Calculated properties

| Formula | Space group | System | Method | Remark | Result | experiment |
|---|---|---|---|---|---|---|
| MoP | - | (10-10) film, about 14 Å thick, with C for the outermost P | DFT-r2SCAN | - | work function 4.25 eV | - |
| PtNiSi2 | - | (010) film, about 11 Å thick (on the ordered crystal's own axes), with Al for the outermost Si | DFT-PBEsol | - | density of states within about 0.2 eV of the Fermi level 0.439 states/eV per atom | - |
| NbWS2Se2 | Cm, no. 8 | sheet, 2 layers | PBE+D3(BJ) | - | cleavage energy 0.65 J/m2 | - |
| Nb2AlC MAX phase | P63/mmc | W substituting for Nb, 1 in 16 | DFT-PBE | - | density of states within about 0.4 eV of the Fermi level 0.373 states/eV per atom | - |
| ordered TiNiSi0.25Ge0.75 | Pm, no. 6 | - | DFT (LDA) | - | density of states within about 0.4 eV of the Fermi level 0.505 states/eV per atom; energy of mixing from TiNiGe and TiNiSi in the Pnma structure -0.656 meV/atom | - |
| CdGeBrCl5 | - | sheet | optB88-vdW | - | mean electron mass 2.70 m_e | - |
| SnSi5 | P3m1 | (11-20) surface, 7.9 Å film, hydrogen-capped | MACE-MPA-0 (machine-learned potential) | - | surface energy relative to the bulk and H2 molecules 0.033 J/m² | - |
| baddeleyite-type TiO2 | P21/c | (001) surface, 9.9 Å film | DFT-PBEsol | - | mean distance to the nearest neighbour 1.835 Å; distance between the film's outermost nuclei 9.373 Å; shortest distance between two atoms 1.779 Å | - |
| Ni2Al5 | P6_3/mmc, no. 194 | Ag replacing Ni (9-fold site), 1 in 8 | DFT (LDA) | - | density of states within about 0.4 eV of the Fermi level 0.330 states/eV per atom | - |
| ordered Si0.75Ge0.25O2 | C2, no. 5 | neutral Ge-on-Si antisite defect (site 1 of 2), 24-atom cell, from the pure elements | MACE-MPA-0 (machine-learned potential) | - | defect formation energy 3.60 eV | - |
| Ta2AgCu3 | P3m1, no. 156 | neutral Cu-on-Ag antisite defect, 24-atom cell, from the pure elements | MACE-MPA-0 (machine-learned potential) | - | defect formation energy -0.12 eV | - |
| Li4PCl | R-3m, no. 166 | (11-20)-oriented surface, 4.2 Å film | DFT-PBEsol | - | mean distance to the nearest neighbour 2.350 Å; distance between the film's outermost nuclei 2.044 Å; shortest distance between two atoms 2.330 Å | - |
| Sn2S3Se | Ima2 | Bi substituting for Se, 1 in 4 | SCAN | doubtful: it includes the strain energy of another functional's geometry | substitution energy 1.72 eV | - |
| ZrSnSe4 | P2/m, no. 10 | Sb replacing Se (next to 2 Sn and 1 Zr), 1 in 16 | PBE+D3(BJ) | - | density of states within about 0.4 eV of the Fermi level 0.280 states/eV per atom | - |
| ordered TaAs0.5P0.5 | P-6m2, no. 187 | - | PET-MAD-S 1.6 (machine-learned potential) | - | elastic constant C44 161.7 GPa; Poisson's ratio (Hill average) 0.236; longitudinal speed of sound in a polycrystal 5.087 km/s; transverse speed of sound in a polycrystal 2.990 km/s; elastic Debye temperature 387.5 K | - |
| ordered W0.25Mo0.75Se0.5Te1.5 | Pmm2, no. 25 | - | rev-vdW-DF2 | - | lattice constant a 3.478 Å; lattice constant b 13.89 Å; lattice constant c 6.020 Å | - |
| GeTe | Cm, no. 8 | neutral Ge-on-Te antisite defect, under -1.6% of biaxial strain in the (10-10) plane, 32-atom cell, Ge-rich | SCAN | doubtful: it includes the strain energy of another functional's geometry | defect formation energy 1.18 eV | - |
| t-HfO2 | - | (100)-oriented surface, 7.1 Å film | PBE0@PBE | - | calculated band gap 6.17 eV | bulk HfO2 (monoclinic, P21/c): band gap = 5.7 eV |
| Fe4Ni | C2/m | (100) surface, 5.8 Å film | DFT-PBE | - | work function 4.04 eV | - |
| Sn3SSe5 | - | Sb substituting for Se (site 3 of 5) in a sheet, 1 in 15 | DFT-r2SCAN | doubtful | work function 5.53 eV | - |
| Ni3In2Sb2 | C2/m, no. 12 | (001)-oriented surface, 5.1 Å film | WC | - | work function 4.28 eV | - |
| polar orthorhombic ZrO2 | - | (100)-oriented surface, 5.3 Å film | HSE06@PBE | doubtful: the cells may differ in a second way, such as a distortion that only some of them made, so their differences needn't come from the stated change | calculated band gap 5.63 eV | bulk ZrO2 (phase not stated): band gap = 5.8 eV |
| Y2O3 | Pbcn, no. 60 | - | r²SCAN+D3(BJ) | - | energy of formation -3.87 eV/atom | Y2O3 (Ia-3): formation enthalpy = -1905.3 kJ/mol (298 K) |
| 2H-ZnS | - | P replacing S, 1 in 18 | DFT-PBE | - | substitution energy 2.40 eV | - |
| PtAuSn8 | C222, no. 21 | (100)-oriented surface, 9.7 Å film | DFT-r2SCAN | doubtful: it includes the strain energy of another functional's geometry | surface energy 0.59 J/m2 | - |
| alpha-PbO2-type GeO2 | Pbcn, no. 60 | - | DFT-PBEsol | doubtful | hole mass (harmonic mean over directions) 0.828 m_e | - |
| Ti3Co2NiGeSi2 | Pm, no. 6 | - | MACE-MPA-0 (machine-learned potential) | - | bulk modulus 181 GPa | - |
| Cs2HgS2 | Pbam, no. 55 | - | DFT-r2SCAN | - | calculated band gap 2.66 eV | - |
| Ti3SnS8 | - | sheet | DFT-HSE06 | - | ionization energy 6.69 eV | - |
| Mg3Pr | Fm-3m | - | DFT-PBE | not the ground state | shear modulus (Hill average) 27.44 GPa; Young's modulus (Hill average) 66.83 GPa; elastic constant C11 61.19 GPa; elastic constant C12 28.61 GPa; elastic constant C44 38.91 GPa; largest spin moment on one atom 2.107 μB | - |
| ordered Mg0.5Zn0.5O | Cm, no. 8 | (010)-oriented surface, 4.9 Å film | HSE06@PBE | - | electron affinity 3.18 eV | - |
| WC-type NbN | P-6m2, no. 187 | (11-20)-oriented surface, 7.4 Å film | PET-OMat-S (machine-learned potential) | - | surface energy 2.73 J/m2 | - |